Calculated properties

- first intermediate in the aqueous oxidation of the Ga-P bond of Ga(OH)2(H2O)-PH2 (a cluster model of GaP) by H2O2, 3 further explicit waters, etchant at 1 mol/L, multistep oxidation; at this point: with the bond whole and no new group other than water on the metal after the oxidant has split: ωB97M-V/SMD//B3LYP-D4 Ga–P(leaving group) Wiberg bond index 0.67, q<sub>IAO</sub>(central Ga) 1.18 e, IAO atomic charge on the departing P atom 0.84 e